{"formula": "CsCl-type CoSi", "sg": "Pm-3m", "case": "+1.6% uniaxial strain along [001], other dimensions held", "xc": "rSCAN", "remark": "doubtful: the average over energy may be far from the value at the Fermi level itself, and can even change the other way", "N(E) within ~0.2 eV of E_F [states/eV per atom]": 0.493}